* Cs2RbHgF5 in Immm, orthorhombic: DFT (r2SCAN) effective hole mass parallel to a 0.59 m_e
* Gd2GeO4(CO3) in P-1: DFT (r2SCAN) hole effective mass at 19° from [111] 3.2 m_e, hole effective mass at 16° from [1−10] 9.1 m_e, mh* (10° from c) 32 m_e
* Zn2ScAsO6 in C2/c, monoclinic: DFT (r2SCAN) hole effective mass at 4° from the normal to the bc plane 1.3 m_e, hole mass along the b-axis 8.4 m_e, mh* (4° from c) 8.5 m_e
* CsAgTeS3 in P2_1/c, monoclinic: r2SCAN+rVV10 c-axis hole mass mh,c 0.82 m_e, hole mass along the b-axis 1.9 m_e, hole effective mass perpendicular to the bc plane 10 m_e
* C12H10O16Tb2 in P-1, triclinic: r2SCAN+rVV10 hole effective mass at 5° from the a axis 1.9 m_e, hole effective mass at 11° from [111] 8.2 m_e
* Mg4PuN5 in I4/m, tetragonal: DFT (r2SCAN) mh (∥ ab) 1.9 m_e, c-axis hole mass mh,c 4.3 m_e
* GeNTe in C2/m, monoclinic: r2SCAN+rVV10 hole mass along the b-axis 0.045 m_e, effective hole mass parallel to a 0.046 m_e, effective hole mass along the ab-plane normal 7.2 m_e
* Na2NpI6 in R-3: r2SCAN+rVV10 mh (∥ ab) 11 m_e, c-axis hole mass mh,c 4.2 m_e
* NiFe2Br8 in C2/m, monoclinic: r2SCAN+U+rVV10 hole mass along the b-axis 4.3 m_e, mh* (31° from c) 5.7 m_e, hole effective mass at 7° from [101] 8.6 m_e
* C30H30N2O16Y2 in P-1, triclinic: r2SCAN+rVV10 hole effective mass at 11° from [01−1] 7.2 m_e, hole effective mass mh* at 17° from [010] 30 m_e
* NbOBr2Cl in C2: r2SCAN+rVV10 hole mass along the b-axis 0.97 m_e, hole effective mass at 4° from the a axis 4.8 m_e, hole effective mass at 4° from the c* axis 27 m_e
* Ca2NpS4 in Pbam, orthorhombic: DFT (r2SCAN) hole mass along the b-axis 1.4 m_e, effective hole mass parallel to a 2.5 m_e, c-axis hole mass mh,c 3.3 m_e